compound; case; method; remark; result
β-Si3N4; N self-interstitial (N_i), spin-polarized, total moment 1 μB at charge state 0 and 0 μB at charge state -1, not the lowest-energy structure but a metastable one at charge state 0; hybrid DFT (HSE06); such values missed their lab check; "Franck–Condon relaxation energy in charge state 0 after a vertical transition from charge state -1 1.49 eV; Huang–Rhys factor S for relaxation in charge state 0 from the geometry of charge state -1 31; ħω_eff, charge state q = 0, along the 0/-1 configuration coordinate 44 meV; Franck–Condon relaxation energy in charge state -1 after a vertical transition from charge state 0 1.66 eV; Huang–Rhys factor S for relaxation in charge state -1 from the geometry of charge state 0 31; ħω_eff, charge state q = -1, along the 0/-1 configuration coordinate 50 meV"
ferroelectric orthorhombic HfO2; Ta atom occupying a Hf lattice site (Ta_Hf), spin-polarized, total moment 1 μB at charge state -2 and 0 μB at charge state -3, not the lowest-energy structure but a metastable one at charge state -3; hybrid DFT (HSE06); "one charge is never the lowest (negative U); such values missed their lab check"; "Franck–Condon relaxation energy in charge state -2 after a vertical transition from charge state -3 1.24 eV; Huang–Rhys factor S for relaxation in charge state -2 from the geometry of charge state -3 47; ħω_eff, charge state q = -2, along the -2/-3 configuration coordinate 22 meV; Franck–Condon relaxation energy in charge state -3 after a vertical transition from charge state -2 1.11 eV; Huang–Rhys factor S for relaxation in charge state -3 from the geometry of charge state -2 53; ħω_eff, charge state q = -3, along the -2/-3 configuration coordinate 16 meV"